With r2SCAN+rVV10 on rescaled r2SCAN geometries, we obtain for interstitial O (O_{i}) diffusion in Ir (space group Fm-3m) (remark: the same calculation in r2SCAN missed its lab check on diffusivities) an activation barrier for 3D migration neglecting zero-point vibrational energy of 2.55 eV and a migration energy Em for three-dimensional diffusion including r2SCAN ZPE of 2.50 eV. With RPBE//rev-vdW-DF2, we obtain for the reaction MoCpN(CO)2* → MoN(CO)2* + (Cp)* on Mo(110) (remark: this method puts whole depositions too far uphill) a reaction energy relative to isolated adsorbed species, without coadsorbate interactions of 0.95 eV. Calculations on the reaction HfI4 → HfI3* + I* at a full inhibitor layer of ethanol (bound by EtOH → C2H5O* + ½ H2; 5.7 per nm²), less one molecule per cell, on bare Ru(0001) (1.57 nm² cell) with rev-vdW-DF2//r2SCAN+rVV10 (remark: not checked against measurements; the inhibitors move aside, over an unknown barrier; the top may be a constrained point on the way into the layer) yield an apparent activation energy relative to the separated reactants of -0.39 eV and a shift of the transition-state energy by the inhibitor, inhibited less uninhibited surface, each at its best site of 4.55 eV. With B2GP-PLYP-D3(BJ)//ωB97X-D3(BJ), we obtain for the gas-phase dissociative electron attachment e⁻ + TaCl4(OiPr) → TaCl3(OiPr)⁻ + Cl (remark: not checked against measurements) a thermochemical onset at 0 K of 2.61 eV. With ωB97X-D3(BJ), we obtain for gaseous WF2Cl⁺ (triplet, cation of: chlorodifluorotungsten) (remark: a ground state's spin is unsure) a Hirshfeld charge of the tungsten atom of 1.06 e, a Hirshfeld charge per F atom of -0.07 e, a Hirshfeld charge of the chlorine atom of 0.09 e, a Hirshfeld atomic spin population of tungsten of 1.80, an unpaired spin population on each fluorine from Hirshfeld analysis of 0.02 and a Hirshfeld atomic spin population of chlorine of 0.17. With transition-state theory on r2SCAN+rVV10, we obtain for the reaction O-H* + Ru(EtCp)2 → O-Ru(EtCp)* + EtCpH (Ru(EtCp)2 = bis(ethylcyclopentadienyl)ruthenium) at a full inhibitor layer of dichlorodimethylsilane (bound by SiMe2Cl2 + H* → SiC2H6Cl* + HCl; 2.8 per nm²), less one molecule per cell, on amorphous SiO2 with 4.1×10¹⁴ OH/cm² (1.45 nm² supercell, gas pressure 10 Pa) (remark: not checked against measurements; one patch of a glass that a learned potential made; the slab has a lower form; with estimated vibrations) an Arrhenius activation energy of the reaction from the adsorbed state at 250 °C of 2.52 eV, a log10(ν / s⁻¹) of the reaction out of the adsorbed state at 250 °C of 11.1, a log10(k/s⁻¹) from the adsorbed state at 250 °C of -13.2, a log10 kr (reverse reaction, kr in s⁻¹) at 250 °C of 6.5, an Ea,des of the gaseous product at 250 °C (Arrhenius) of 0.77 eV and a log10 of the pre-exponential of the product desorption step in s⁻¹ at 250 °C of 17.7. Calculations on the gas-phase reaction Y(iBu)3 → YH(iBu)2 + Me2C=CH2 with ωB97M(2)//PBE0-D3(BJ) (remark: not checked against measurements) yield a reaction enthalpy change, ΔH_rxn (298 K) of 100.1 kJ/mol. With transition-state theory on rev-vdW-DF2//r2SCAN+rVV10, we obtain for the reaction MoF6 → MoF5* + F* on non-crystalline Al2O3 with an areal fluorine density of 7.2 atoms nm⁻² (1.11 nm² supercell, gas pressure 10 Pa) (remark: this method missed its lab check on sticking probabilities; a lower, reacted state exists; includes a rearrangement of the surface; one patch of a glass that a learned potential made; the product can fall back, so it assumes a further step that takes 1 s; the slab has a lower form) a log10 of the site-normalised net rate (s⁻¹) at 150 °C, parallel reactions not considered of 2.3, a log10 of the site-normalised net rate (s⁻¹) at 250 °C, parallel reactions not considered of 2.1, a log10 of the site-normalised net rate (s⁻¹) at 350 °C, parallel reactions not considered of 0.6 and a log10 of the site-normalised net rate (s⁻¹) at 450 °C, parallel reactions not considered of -1.2.